Computed values

| Compound | Space group | Theory | Polycrystalline transverse sound velocity [km s⁻¹] | Θ_D (elastic) [K] |
|---|---|---|---|---|
| Rb2Li2SnO4 | C2/m, no. 12 | GGA-PBEsol | 2.773 | 385.8 |
| La4O4BrClI2 | I4mm, no. 107 | MACE-MPA-0 (machine-learned potential) | 1.581 | 175.7 |
| Cu2CdSnSeS3 | Cm, no. 8 | GGA-PBEsol | 2.172 | 261.5 |
| Ba3Sr3S2Se4 | C2, no. 5 | PET-OMAD-S (machine-learned potential) | 2.311 | 242.4 |
| In6As2SeS3 | C2, no. 5 | r²SCAN | 2.288 | 267.6 |
| TaNb2Mo2Rh | I4mm, no. 107 | PET-MAD-S 1.6 (machine-learned potential) | 2.663 | 348.5 |
| Mg3SSeTe | Cm, no. 8 | GGA-PBEsol | 2.144 | 239.4 |
| Cu2CdSiSSe3 | Cm | GGA-PBEsol | 2.248 | 272.1 |